DFT results

PET-MAD corrected by r2SCAN+U, by classical dynamics gives orthorhombic Ba2In2O5 in Ama2 (element: O, temperature: 1200, vacancies: 2) a base-10 logarithm of the oxygen tracer diffusivity D* (or its upper bound) at 1200 K and 2% vacancies on the O sublattice, by MD using a DFT-corrected machine-learning potential of -6.08 cm²/s, a log O-ion conductivity (or upper bound) at 1200 K with 2% O vacancies of -0.61 log₁₀ of S/cm and an E_a for O diffusion (2% O-site vacancies, DFT-corrected MLIP-MD) of 0.70 eV.
PET-MAD corrected by r2SCAN+U, by classical dynamics gives rhombohedral Ba3Bi4O9 in R3 (element: O, temperature: 1200, vacancies: 2) a base-10 logarithm of the oxygen tracer diffusivity D* (or its upper bound) at 1200 K and 2% vacancies on the O sublattice, by MD using a DFT-corrected machine-learning potential of -5.12 cm²/s, a log O-ion conductivity (or upper bound) at 1200 K with 2% O vacancies of 0.26 log₁₀ of S/cm and an E_a for O diffusion (2% O-site vacancies, DFT-corrected MLIP-MD) of 0.43 eV.
PET-OMat corrected by r2SCAN, by classical dynamics gives monoclinic Nd2MgGeO6 in P21/c (element: O, temperature: 1200, vacancies: 2) a base-10 logarithm of the oxygen tracer diffusivity D* (or its upper bound) at 1200 K and 2% vacancies on the O sublattice, by MD using a DFT-corrected machine-learning potential of -6.64 cm²/s, a log₁₀ σ_O (ionic, 1200 K, 2% of O sites vacant, MD with DFT-corrected potential, value or upper limit) of -1.66 S/cm and an E_a for O diffusion (2% O-site vacancies, DFT-corrected MLIP-MD) of 0.51 eV.
PET-MAD corrected by r2SCAN, by classical dynamics gives triclinic La2Bi4O9 in P1 (element: O, temperature: 1200, vacancies: 2) a base-10 logarithm of the oxygen tracer diffusivity D* (or its upper bound) at 1200 K and 2% vacancies on the O sublattice, by MD using a DFT-corrected machine-learning potential of -5.28 cm²/s, a log O-ion conductivity (or upper bound) at 1200 K with 2% O vacancies of 0.16 log₁₀ of S/cm and an E_a for O diffusion (2% O-site vacancies, DFT-corrected MLIP-MD) of 0.43 eV.
PET-MAD corrected by r2SCAN, by classical dynamics gives monoclinic La6Bi8O21 in C2/m (element: O, temperature: 1200, vacancies: 2) a base-10 logarithm of the oxygen tracer diffusivity D* (or its upper bound) at 1200 K and 2% vacancies on the O sublattice, by MD using a DFT-corrected machine-learning potential of -5.32 cm²/s, a log O-ion conductivity (or upper bound) at 1200 K with 2% O vacancies of 0.20 log₁₀ of S/cm and an E_a for O diffusion (2% O-site vacancies, DFT-corrected MLIP-MD) of 0.49 eV.
PET-MAD corrected by r2SCAN, by classical dynamics gives TlLaO3 in P63cm (element: O, temperature: 1200, vacancies: 2) a base-10 logarithm of the oxygen tracer diffusivity D* (or its upper bound) at 1200 K and 2% vacancies on the O sublattice, by MD using a DFT-corrected machine-learning potential of -6.75 cm²/s and a log O-ion conductivity (or upper bound) at 1200 K with 2% O vacancies of -1.24 log₁₀ of S/cm.
PET-MAD corrected by r2SCAN, by classical dynamics gives rhombohedral Pb2ThO4 in R-3m (element: O, temperature: 1200, vacancies: 2) a base-10 logarithm of the oxygen tracer diffusivity D* (or its upper bound) at 1200 K and 2% vacancies on the O sublattice, by MD using a DFT-corrected machine-learning potential of -6.16 cm²/s, a log₁₀ σ_O (ionic, 1200 K, 2% of O sites vacant, MD with DFT-corrected potential, value or upper limit) of -0.72 S/cm and an E_a for O diffusion (2% O-site vacancies, DFT-corrected MLIP-MD) of 1.04 eV.
PET-MAD corrected by r2SCAN+U, by classical dynamics predicts that 2H-BaNiO3 (remark: an upper limit) has a base-10 logarithm of the oxygen tracer diffusivity D* (or its upper bound) at 1200 K and 2% vacancies on the O sublattice, by MD using a DFT-corrected machine-learning potential of -8.40 cm²/s and a log O-ion conductivity (or upper bound) at 1200 K with 2% O vacancies of -2.99 log₁₀ of S/cm.
PET-OMAD corrected by PBEsol, by classical dynamics gives orthorhombic Sr2PbO4 in Pbam (element: O, temperature: 1200, vacancies: 2) (remark: perhaps an upper limit) a base-10 logarithm of the oxygen tracer diffusivity D* (or its upper bound) at 1200 K and 2% vacancies on the O sublattice, by MD using a DFT-corrected machine-learning potential of -6.96 cm²/s.
PET-MAD corrected by r2SCAN, by classical dynamics predicts that rhombohedral BiGaO3 in R-3c (element: O, temperature: 1200, vacancies: 2) has a base-10 logarithm of the oxygen tracer diffusivity D* (or its upper bound) at 1200 K and 2% vacancies on the O sublattice, by MD using a DFT-corrected machine-learning potential of -6.35 cm²/s, a log₁₀ σ_O (ionic, 1200 K, 2% of O sites vacant, MD with DFT-corrected potential, value or upper limit) of -0.47 S/cm and an E_a for O diffusion (2% O-site vacancies, DFT-corrected MLIP-MD) of 0.73 eV.
PET-MAD corrected by r2SCAN+U, by classical dynamics gives monoclinic SrBi2O4 in C2/m (element: O, temperature: 1200, vacancies: 2) a base-10 logarithm of the oxygen tracer diffusivity D* (or its upper bound) at 1200 K and 2% vacancies on the O sublattice, by MD using a DFT-corrected machine-learning potential of -5.60 cm²/s, a log O-ion conductivity (or upper bound) at 1200 K with 2% O vacancies of -0.34 log₁₀ of S/cm and an E_a for O diffusion (2% O-site vacancies, DFT-corrected MLIP-MD) of 0.62 eV.
PET-MAD corrected by r2SCAN+U, by classical dynamics gives rhombohedral LaGaO3 (element: O, temperature: 1200, vacancies: 2) a base-10 logarithm of the oxygen tracer diffusivity D* (or its upper bound) at 1200 K and 2% vacancies on the O sublattice, by MD using a DFT-corrected machine-learning potential of -6.18 cm²/s, a log O-ion conductivity (or upper bound) at 1200 K with 2% O vacancies of -0.60 log₁₀ of S/cm and an E_a for O diffusion (2% O-site vacancies, DFT-corrected MLIP-MD) of 0.46 eV.
PET-OMat corrected by r2SCAN, by classical dynamics gives orthorhombic TlNdO3 in Ibca (element: O, temperature: 1200, vacancies: 2) a base-10 logarithm of the oxygen tracer diffusivity D* (or its upper bound) at 1200 K and 2% vacancies on the O sublattice, by MD using a DFT-corrected machine-learning potential of -6.33 cm²/s, a log O-ion conductivity (or upper bound) at 1200 K with 2% O vacancies of -0.83 log₁₀ of S/cm and an E_a for O diffusion (2% O-site vacancies, DFT-corrected MLIP-MD) of 0.91 eV.
PET-MAD corrected by r2SCAN+U, by classical dynamics predicts that cubic LaBiO3 in P-43m (element: O, temperature: 1200, vacancies: 2) has a base-10 logarithm of the oxygen tracer diffusivity D* (or its upper bound) at 1200 K and 2% vacancies on the O sublattice, by MD using a DFT-corrected machine-learning potential of -5.87 cm²/s, a log O-ion conductivity (or upper bound) at 1200 K with 2% O vacancies of -0.41 log₁₀ of S/cm and an E_a for O diffusion (2% O-site vacancies, DFT-corrected MLIP-MD) of 0.89 eV.
PET-MAD corrected by r2SCAN+U, by classical dynamics predicts that triclinic La3Bi5O12 in P-1 (element: O, temperature: 1200, vacancies: 2) has a base-10 logarithm of the oxygen tracer diffusivity D* (or its upper bound) at 1200 K and 2% vacancies on the O sublattice, by MD using a DFT-corrected machine-learning potential of -5.52 cm²/s, a log O-ion conductivity (or upper bound) at 1200 K with 2% O vacancies of 0.06 log₁₀ of S/cm and an E_a for O diffusion (2% O-site vacancies, DFT-corrected MLIP-MD) of 0.70 eV.
PET-OMat corrected by r2SCAN, by classical dynamics predicts that triclinic Tm3Bi13O24 in P1 has a base-10 logarithm of the oxygen tracer diffusivity D* (or its upper bound) at 1200 K and 2% vacancies on the O sublattice, by MD using a DFT-corrected machine-learning potential of -6.89 cm²/s and a log O-ion conductivity (or upper bound) at 1200 K with 2% O vacancies of -1.26 log₁₀ of S/cm.
PET-OMAD corrected by PBEsol, by classical dynamics predicts that orthorhombic Ba2PbO4 in Pbam (element: O, temperature: 1200, vacancies: 2) has a base-10 logarithm of the oxygen tracer diffusivity D* (or its upper bound) at 1200 K and 2% vacancies on the O sublattice, by MD using a DFT-corrected machine-learning potential of -6.14 cm²/s, a log₁₀ σ_O (ionic, 1200 K, 2% of O sites vacant, MD with DFT-corrected potential, value or upper limit) of -0.61 S/cm and an E_a for O diffusion (2% O-site vacancies, DFT-corrected MLIP-MD) of 1.03 eV.